DFT-HSE06 gives a nickel-on-copper substitution in Rh₃Cu [I4/mmm] (1 out of 8) a DOS near E_F (about ±0.4 eV) of 0.774 states/eV per atom.